Computed values

A substitutional N impurity at the S site (site 2 of 3) in trigonal ordered W0.5Mo0.5S1.5Te0.5 in P3m1, trigonal (under +3% of biaxial strain in the (0001) plane (on the ordered crystal's own axes), 1 in 12) was studied in PBE+D3(BJ) (remark: doubtful), where its substitutional energy equals 1.93 eV. Within PBE+D3, a substitutional Zn impurity at the Ga site (site 1 of 2) in orthorhombic ordered In0.5Ga0.5As in Amm2, orthorhombic (1 in 8) (remark: doubtful: it includes the strain energy of another functional's geometry) is found to have a substitutional energy of 0.89 eV. A substitutional Pb impurity at the Al site in rhombohedral ordered ScIn0.5Al0.5O3 in R3, rhombohedral (1 in 4) was studied in r2SCAN+rVV10 (remark: doubtful: it includes the strain energy of another functional's geometry), where its substitutional energy equals 6.97 eV. Within PET-OMat-S (machine-learned potential), Se substituting for Cl (next to 4 Ag and 2 Na) in NaAgCl2 in P4/mmm (1 in 16) is found to have a substitutional energy of 1.75 eV. Al substituting for C in SiCO4 in C2221 (1 in 4) was studied in PET-OMat-S (machine-learned potential), where its substitutional energy equals -3.81 eV. A substitutional P impurity at the N site (next to 3 Hf and 3 Nb) in rhombohedral Hf2Zr2NbN5 in R3m, rhombohedral (1 in 20) was studied in PBE (remark: doubtful), where its substitutional energy equals 2.17 eV. A substitutional Hf impurity at the Y site in C15 YIr2 (1 in 8) was studied in PET-MAD-S 1.6 (machine-learned potential), where its substitutional energy equals 0.53 eV. Pt substituting for Co in B20 CoSi in P213 (1 in 16) was studied in MS2 (remark: doubtful: it includes the strain energy of another functional's geometry), where its substitutional energy equals 0.62 eV. A substitutional Mo impurity at the In site in corundum-type indium oxide (1 in 16) was studied in r2SCAN+rVV10, where its substitutional energy equals 0.75 eV. Within PBEsol, a substitutional Y impurity at the Th site in orthorhombic ThWB4 in Cmmm, orthorhombic (1 in 4) is found to have a substitutional energy of -0.18 eV. Al substituting for Ge (site 3 of 11) in Ge11Si in P1 (1 in 22) was studied in PET-MAD-S 1.6 (machine-learned potential), where its substitutional energy equals -0.04 eV. Within PBEsol, a substitutional Pb impurity at the Cu site in rhombohedral copper gallium telluride in R3m, rhombohedral (1 in 7) is found to have a substitutional energy of 1.10 eV. Zn substituting for Si in Pt2GeSi in Pmc21 (1 in 8) was studied in PBE, where its substitutional energy equals -0.26 eV. Fe substituting for Mo in 2H-MoS2 in P63/mmc (1 in 8) was studied in rVV10, where its substitutional energy equals 2.73 eV. Within LDA, a substitutional Al impurity at the Sn site in trigonal SnSi2CGe2 in P3m1, trigonal (1 in 4) (remark: doubtful) is found to have a substitutional energy of -0.77 eV. A substitutional Se impurity at the S site in trigonal nickel(II) sulfide in P-3m1, trigonal (1 in 18) was studied in vdW-DF-cx (remark: doubtful: it includes the strain energy of another functional's geometry), where its substitutional energy equals 0.62 eV. A substitutional Al impurity at the Zn site in wurtzite zinc sulfide in P6_3mc, hexagonal (1 in 18) was studied in MACE-MPA-0 (machine-learned potential), where its substitutional energy equals -0.55 eV. Within MACE-MPA-0+D3(BJ) (machine-learned potential), Pb substituting for In (site 3 of 3) in InAlN2 in P3m1 (1 in 9) is found to have a substitutional energy of 1.83 eV. Within r2SCAN+D3(BJ), a substitutional S impurity at the Te site in trigonal ordered In0.75Ga0.25Te0.25Se0.75 in P3m1, trigonal (1 in 4) is found to have a substitutional energy of -0.92 eV. A substitutional Bi impurity at the Nb site (site 1 of 5) in monoclinic ordered Ta0.375Nb0.625N in Pm, monoclinic (1 in 10) was studied in PET-OMat-S (machine-learned potential), where its substitutional energy equals 5.98 eV. Within PBE, a substitutional Si impurity at the Ga site in a sheet of gallium selenide (1 in 18) is found to have a substitutional energy of 1.73 eV. A substitutional Bi impurity at the W site in trigonal ordered W0.5Mo0.5S1.5Se0.5 in P3m1, trigonal (1 in 4) was studied in r2SCAN+rVV10 (remark: doubtful: it includes the strain energy of another functional's geometry), where its substitutional energy equals 5.94 eV. Al substituting for W in TaWSe2Te2 in P-6m2 (1 in 4) was studied in SevenNet-l3i5 (machine-learned potential) (remark: doubtful: it includes the strain energy of another functional's geometry), where its substitutional energy equals 0.73 eV. P substituting for O (next to 6 Mg) in Mg6CdZnO8 in P4/mmm (1 in 16) was studied in PBEsol, where its substitutional energy equals 7.55 eV. Within r²SCAN, a substitutional Cl impurity at the S site (site 2 of 2) in trigonal Zn3SSeTe in P3m1, trigonal (1 in 6) (remark: doubtful) is found to have a substitutional energy of 1.36 eV. Hf substituting for Nb in NbVO5 in Cm (1 in 4) was studied in r2SCAN+rVV10, where its substitutional energy equals 0.15 eV. Within PBE, a substitutional vanadium impurity at the Nb site in trigonal diniobium carbide in P-3m1, trigonal (1 in 18) is found to have a substitutional energy of 0.35 eV. Within PET-OMat-S+D3(BJ) (machine-learned potential), P substituting for S (site 1 of 2) in SnSSe in P3m1 (1 in 8) is found to have a substitutional energy of 1.72 eV. Within PBE, a substitutional Si impurity at the Al site (site 1 of 2) in trigonal InGaAlP3 in P3m1, trigonal (1 in 6) (remark: doubtful: it includes the strain energy of another functional's geometry) is found to have a substitutional energy of 1.91 eV. Within PBE+D3(BJ), a substitutional As impurity at the S site (site 1 of 5) in trigonal ordered NbWS2.5Se1.5 in P3m1, trigonal (1 in 15) is found to have a substitutional energy of 2.15 eV. Within PET-OMat-S (machine-learned potential), a substitutional Ge impurity at the Si site in β-yttrium disilicate in C2/m, monoclinic (1 in 6) is found to have a substitutional energy of 3.56 eV. Within PBEsol, Se substituting for Te in SnPbTe2 in R-3m (1 in 14) is found to have a substitutional energy of -0.23 eV.